- near-interface oxygen interstitial in a-Al<sub>2</sub>O<sub>3</sub>/ML-MoS<sub>2</sub>, 0.2 Å into the monolayer MoS2 from interface 1, bonded to 1 S at charge 0, bonded to 1 Al + 1 S at charge -2: HSE06+D3(BJ) (remark: one site in one model; one charge is only metastable; includes a wider rearrangement of the stack; not converged with the cell's size; this method missed its lab check; includes rebonding) vertical level above valence band of monolayer MoS2 (charge -1 to 0) 1.72 eV, relaxation energy after the vertical transition (charge -1 to 0) 0.41 eV, mass-weighted displacement ΔQ between the charge states (0/-1) 9.8 amu^½ Å